Computed values

Task: estimate the r²SCAN result for Ba2Sr2Be2(CN2)3N2 (space group P4/mbm).
Answer: formation energy from the elements -1.00 eV atom⁻¹

Q: What does r²SCAN give for Hf2As4O13 (space group P21)?
A: The formation energy from the elements is -2.05 eV atom⁻¹.